First-principles data

compound & case & functional & remark & transition level above valence band of amorphous In2O3 (0/-1) [eV] \\
\hline
In substituting for Hf near the a-HfO$_{2}$/a-In$_{2}$O$_{3}$ interface & 0.4 Å into the amorphous HfO2 from interface 1, at a site bonded to 6 O & HISS & one site in one model; a metastable level in HSE06; not converged with the cell's size; the same calculation in HSE06 missed its lab check & 1.50 \\